DFT (PBEsol) run on InGaN2 (P-4m2), +3% uniaxial strain along [110] finished: mean transverse strain = -1.092 %
DFT (PBEsol) run on GaAlN2 (P3m1), +3% strain applied along the [0001] axis finished: mean transverse strain = -0.522 %
DFT (PBEsol) run on WMoN2 (P63/mmc), -1.5% strain applied along the [0001] axis finished: mean transverse strain = 0.413 %
DFT (PBE) run on La4AgHgCu2Sb8 (I-42m), -3% strain applied along the [001] axis finished: mean transverse strain = 0.824 %